Simulation summary

bare alpha-Fe₂O₃(01-12), reaction Fe* + 3 Hacac(g) → Fe vacancy holding 3 H + Fe(acac)3(g) at a top Fe atom (originally bonded to 5 O), simulation cell with a 1.35 nm² cross-section parallel to the surface by RPBE//r2SCAN+rVV10 (remark: r2SCAN+rVV10 missed its lab check on which materials etch; another spin state is close in energy) -> overall reaction energy per atom removed -0.40 eV